Calculated properties

Calculations on a random solid solution of Cu2Zn0.125Mg0.875SiS4 in Pmn2_1, No. 31 with r2SCAN yield a mean first-shell distance R for Zn–S pairs of 2.37 Å and a mean first-shell distance R for Mg–S pairs of 2.46 Å.